First-principles data

Calculations on the etch step Cl2(g) → Cl (on 1 Hf and 1 O) + Cl (on 2 Hf), with the surface's Hf-O formed, and Hf-O parted (Cl2 breaking its Cl-Cl bond) on bare monoclinic HfO2(001) (1.06 nm² cell) with ωB97M-V//r2SCAN+rVV10 (remark: not checked against measurements; a barrierless path may exist; a higher saddle may lie on the way; the saddle covers only a later part of the step; the saddle covers only part of the step; the saddle may be that of another motion; the surface is metastable, as it has a lower form) yield a transition-state energy relative to the final state, E_TS − E_FS of 0.44 eV.
With r2SCAN+rVV10 on rescaled r2SCAN geometries, we obtain for an interstitial O atom (O_i) in RuTi (space group Pm-3m) (lowest-energy site, O coordinated by 2 Ru and 4 Ti, O from H2O with H2 as by-product) (remark: not checked against measurements) an E_sol (no ZPE) of 0.84 eV and a ZPE-corrected solution energy (ZPE from r2SCAN) of 0.62 eV.
With r2SCAN with HSE06 band edges, we obtain for a Pb-on-Zr substitution (Pb_Zr) in ordered Hf0.5Zr0.5O2 (space group P21) (ordered phase of the alloy) a zero-phonon transition energy for electron capture by the q = -1 defect of 2.87 eV, a relaxation energy E_rel (electron capture, initial charge -1) of 0.92 eV, a ⟨ħω⟩ (e⁻ capture, initial q = -1) of 67 meV, a lower limit on the Huang–Rhys factor for electron capture by a center of charge -1 of 13.7, a configuration-coordinate crossing-point barrier for electron capture by the -1 charge state of 1.03 eV and an emission linewidth at 300 K for electron capture by the -1 charge state of 0.63 eV.
With HSE06 on r2SCAN geometries, we obtain for an O atom (bonded to 3 Ga; 2.44 Å from the defect) at an O vacancy (charge +2; the missing O was bonded to 3 Ga; nearest metals Ga at 1.4 Å, Ga at 2.0 Å, Ga at 2.3 Å, Ga at 2.7 Å and Ga at 3.3 Å) in Ga2O3 (amorphous) (remark: such values missed their lab check; a learned potential made the glass) a NQCC C_Q for ¹⁷O of 6.43 MHz.
With rev-vdW-DF2, we obtain for an ordered monolayer of the phosphonic acid C11H25O4P (R-PO(OH)2 → RPO3H* + H*, R = 11-hydroxyundecyl, H* on a surface anion) on clean rutile SnO2(110) slab (molecular coverage 2.33 nm⁻², 1 per periodic cell) (remark: this kind of calculation missed its lab check; sensitive to the slab's thickness; such tilts were far too large; protons moved, so the layer isn't quite the equation's product) a tail-group tilt (from surface normal) of 66 degrees.
With r2SCAN+rVV10, we obtain for the reaction Ge-Se + HCl → Ge-Cl + H-Se of one molecule with one Ge-Se bond in amorphous GeSe (at one 2.4 Å bond picked as typical, with the attacked Ge bonded to 4 Se, and the leaving Se to 2 Ge at an angle of 98° to the bond, at the transition state) (remark: a learned potential made the glass; the highest of 2 saddles; a higher saddle may lie on the way) a separation between the Ge under attack and the departing Se of 2.58 Å, an interatomic distance from the attacked Ge center to the Cl of the reacting molecule of 2.75 Å, a Cl–H distance (Cl from the molecule, H the transferred atom) of 2.64 Å and a distance between the leaving Se and the transferred H of 1.49 Å.
Calculations on the gas-phase ion-pair formation e⁻ + PH2(hmds) → PH2⁻ + hmds⁺ (rearranged) + e⁻ (hmds: bis(trimethylsilyl)amido) with r2SCAN-D4//ωB97X-D3(BJ) (remark: not checked against measurements) yield a 0 K thermochemical threshold energy of 7.71 eV.
With r²SCAN, we obtain for an O atom (bonded to 2 In and 1 Ga; 2.96 Å from the defect) at interstitial H (charge +1; as a hydroxyl; nearest metals Zn at 2.4 Å, Ga at 2.5 Å, In at 2.6 Å, In at 2.8 Å and In at 2.9 Å) in amorphous In-Ga-Zn oxide (In:Ga:Zn = 4:1:1) (remark: such values missed their lab check; a learned potential made the glass) a NQCC C_Q for ¹⁷O of 5.95 MHz and an asymmetry parameter of the nuclear quadrupole interaction of 0.38.
Calculations on an N atom (in a molecule with no bond to the surface; bonded to 2 C and Hf; one of 3 alike) of intact adsorbed HfCp(NMe2)3 on H-covered Ru(0001) (θ = 1 ML, fcc sites) (coverage = 0.99/nm2) with r2SCAN ΔSCF on r2SCAN+rVV10 geometries (remark: not checked against measurements; at best metastable, as a reacted form is lower) yield a core-level N 1s binding-energy shift (relative to N bonded to 2 C and Hf in gaseous HfCp(NMe2)3, a mean over 3 such atoms, after adding the adsorbate-free surface's work function) of -0.63 eV, an initial-state part of the N 1s shift (relative to N bonded to 2 C and Hf in gaseous HfCp(NMe2)3, a mean over 3 such atoms, after adding the adsorbate-free surface's work function) of 0.97 eV and a final-state (screening) part of the N 1s shift (relative to N bonded to 2 C and Hf in gaseous HfCp(NMe2)3, a mean over 3 such atoms, after adding the adsorbate-free surface's work function) of -1.60 eV.
Calculations on the etch step *W + *I → WI(g) (the W is an adatom, and takes I from the terrace) on W(110) with 0.9 I/nm² on the terrace (1.13 nm² surface cell) with r2SCAN+rVV10 (remark: not checked against measurements; a higher saddle may lie on the way; the saddle may be that of another motion) yield an activation energy barrier of 0.69 eV and a reverse activation barrier relative to an intermediate of 0.18 eV.
With r²SCAN, we obtain for an O atom (bonded to 2 In and 1 Ga; 3.77 Å from the defect) at interstitial H (charge +1; as a hydroxyl; nearest metals Ga at 2.5 Å, In at 2.7 Å, Zn at 2.8 Å, Ga at 3.1 Å and In at 3.1 Å) in amorphous In-Ga-Zn oxide (In:Ga:Zn = 3:2:1) (remark: not checked against measurements; a learned potential made the glass; includes a lasting rearrangement of the glass; without the cell's charged background, about 0.2 eV higher per unit of positive charge; with the core hole its sign may differ) an O 1s binding energy shift in the initial-state approximation, relative to the O mean in the pristine film of 0.56 eV and a defect-induced initial-state shift in the O 1s binding energy of the same atom of 0.48 eV.
Calculations on one Kr atom in amorphous phase of Al3O3N (at one cell's bottleneck, in a ring of 5 Al, 2 N and 3 O atoms, centred 1.84 Å from the nearest atom of the undisturbed glass, closest contact Kr to N 2.47 Å) with rev-vdW-DF2 on r2SCAN+rVV10 geometries (remark: not checked against measurements; a learned potential made the glass; bonds of the glass change; a lower path may be missing) yield a permeation activation energy E_P (maximum along the most favorable pathway through the glass, measured from the free gas) of 6.82 eV and an E_a for diffusion (highest transition state on the easiest route through the glass vs. the most stable site) of 3.60 eV.